Calculated properties

formula & symmetry & system & experiment & theory & calculated band gap [eV] \\
\hline
B2 thorium monoselenide(110) & - & 20.4 Å slab & bulk ThSe (Fm-3m): band gap 0 eV (a metal, no gap) & HSEsol & 0.0 \\
monoclinic Ga$_2$La$_3$Rh$_4$(010) & #12 & 4.2 Å slab & - & HSE06 & 0.0 \\
hexagonal titanium diboride(10-11) & - & 6.1 Å slab & bulk TiB2 (P6/mmm): band gap 0 eV (a metal, no gap) & HSE12s & 0.0 \\
monoclinic Co$_2$NiPdRh$_4$Sc$_8$ & #10 & - & - & r²SCAN & 0.0 \\
U$_2$N$_2$Te & #139 & (101)-oriented surface, film thickness 7.3 Å & - & r²SCAN & 0.0 \\
Zr6O3N & R3 & - & - & HSE06 & 0.0 \\
tetragonal Al$_4$Cr$_2$Zr & #139 & - & - & PBEsol+DMFT & 0.0 \\
Heusler InPd$_2$Ti & - & - & - & HISS+SOC & 0.0 \\